Calculated properties

HSE06 hybrid DFT gives In3GaAl2P4As2 in Cm a computed band gap of 1.84 eV.

r2SCAN meta-GGA predicts that monoclinic Ti4NO in P2/m (constrained to the Ti4CO lattice) has a computed band gap of 0.00 eV.

HSE06 hybrid DFT predicts that hexagonal CaO in P6_3/mmc has a computed band gap of 4.84 eV. Experiment gives CaO (rocksalt, Fm-3m) a band gap of 6.9 eV.

DFT (PBEsol) predicts that monoclinic Nb6W in C2/m has a computed band gap of 0.00 eV.